Calculations on Ce4Cu3PtIn2 (space group Amm2) with DFT (PBEsol) yield an energy of mixing from Ce2Pt2In and Ce2Cu2In in the P4/mbm structure of -12.51 meV/atom.